crystal, symmetry, case, theory, remark, E_surf [J m⁻²], experiment
WMoGeSi3, Amm2, "(010) surface, 6.8 Å film", r2SCAN, -, 2.21, -
bcc Ta(110) slab, -, 4.7 Å thin film, LDA, doubtful: it includes the strain energy of another functional's geometry, 2.65, "Ta (bcc, Im-3m): mean surface energy 2.8 J/m²"
trigonal ordered Mg0.25Zn0.75S0.5Se0.5(11-20) slab, P3m1, 10.0 Å thin film, PET-OMAD-S+D3(BJ) (machine-learned potential), -, 0.64, -
orthorhombic CaCl2(010) slab, Pnnm, 6.5 Å thin film, PBEsol, doubtful: it includes the strain energy of another functional's geometry, 0.28, -
hexagonal PbS(10-10) slab, P63mc, 10.7 Å thin film, r2SCAN, doubtful: it includes the strain energy of another functional's geometry, 0.35, -
Zn5S3Se2, R3m, "(11-20) surface, 5.7 Å film", PET-MAD-S 1.6 (machine-learned potential), -, 0.50, -
3C-Ag(001) slab, -, 14.2 Å thin film, MEAM (force field), -, 0.97, Ag (Fm-3m): mean surface energy 1.14 J/m² (crystal-vapour)
tetragonal InLiO(110) slab, P4/mmm, 6.2 Å thin film, LDA, -, 0.64, -
monoclinic Li2Ag5(100) slab, C2/m, 4.9 Å thin film, PET-OMAD-S (machine-learned potential), -, 0.98, -
tetragonal MnAu4(110) slab, I4/m, 4.5 Å thin film, PET-OMat-S (machine-learned potential), -, 0.95, -
orthorhombic ordered Ga0.6Al0.4As(100) slab, Imm2, 6.1 Å thin film, PET-OMAD-S+D3(BJ) (machine-learned potential), -, 1.00, -
trigonal WTiN2(11-20) slab, P-3m1, 8.6 Å thin film, RPBE, doubtful: it includes the strain energy of another functional's geometry, 2.21, -